Computed values

Task: estimate the MACE-MPA-0 (machine-learned potential) result for the (110) surface of Ni3Ga2Al (P4/mmm) (4.0 Å film).
Answer: surface energy 1.2 J/m2

Task: estimate the PET-OMat-S (machine-learned potential) result for RhNi$_{4}$ (#87).
Answer: lowest optical phonon at the zone centre (negative if imaginary) 176.9 cm⁻¹

Task: estimate the r²SCAN result for a sulfur atom occupying a tellurium lattice site (S$_{Te}$) in Hg$_{2}$SeTe (#122) (1 in 8).
Answer: substitution energy 0.1 eV

Task: estimate the HSE12s result for a (001) slab of Ca$_{5}$Au$_{2}$ (#15) (7.6 Å film) (remark: doubtful: it includes the strain energy of another functional's geometry).
Answer: surface energy 0.6 J/m2

Task: estimate the HSE12s result for a neutral phosphorus monovacancy (V$_{P}$) (site 3 of 4) in Ta$_{3}$NbP$_{4}$ (#25) (32-atom cell).
Answer: density of states within about 0.4 eV of the Fermi level 0.226 states/eV per atom

Q: What does PET-OMat-S+D3(BJ) (machine-learned potential) give for Hg$_{2}$Zn$_{3}$CdS$_{2}$Se$_{4}$ (#1)?
A: The transverse speed of sound in a polycrystal is 1.806 km/s and the elastic Debye temperature is 207.9 K.

Task: estimate the r²SCAN result for a neutral nickel monovacancy (V$_{Ni}$) (site 1 of 3) in PtNi$_{6}$AgAl$_{8}$ (#65) (32-atom cell).
Answer: density of states within about 0.4 eV of the Fermi level 0.367 states/eV per atom

Q: What does PBEsol give for a germanium atom occupying a bismuth lattice site (Ge$_{Bi}$) in a sheet of SiBiTe$_{3}$ (1 in 6) (remark: doubtful)?
A: The net spin moment of the cell is 0.499 μB and the largest spin moment on one atom is 0.062 μB.

Task: estimate the SevenNet-l3i5 (machine-learned potential) result for RuCo$_{2}$Ni (#187).
Answer: lowest optical phonon at the zone centre (negative if imaginary) 82.06 cm⁻¹

Q: What does PBEsol give for Hg$_{2}$Zn$_{6}$S$_{6}$TeSe (#6)?
A: The mean distance from Te to its 4 nearest neighbours is 2.694 Å and the mean distance from Se to its 4 nearest neighbours is 2.583 Å.

Task: estimate the HSE06 result for the (11-20) surface of CoCu2Al3 (P3m1) (6.8 Å film).
Answer: density of states within about 0.2 eV of the Fermi level 0.218 states/eV per atom and largest spin moment on one atom 1.812 μB

Q: What does r²SCAN give for a (100) slab of GaAl$_{2}$AsSb$_{2}$ (#119) (6.4 Å film)?
A: The surface energy is 0.7 J/m2.

Q: What does HSE06 give for a neutral silicon monovacancy (V$_{Si}$) (site 8 of 15) in SnSi$_{15}$ (#156) (64-atom cell, Sn-rich) (remark: doubtful: it includes the strain energy of another functional's geometry)?
A: The defect formation energy is 3.7 eV.

Task: estimate the r²SCAN result for Bi$_{3}$AsS$_{3}$ (#11).
Answer: computed smallest direct gap 0.746 eV

Q: What does EAM (force field) give for Ta$_{4}$Pd (#2)?
A: The volume is 18 Å³/atom.

Q: What does r²SCAN give for a tin atom occupying an arsenic lattice site (Sn$_{As}$) in CuGa$_{2}$AsSe$_{2}$ (#119) (1 in 9) (remark: doubtful)?
A: The lattice constant c is 16.97 Å.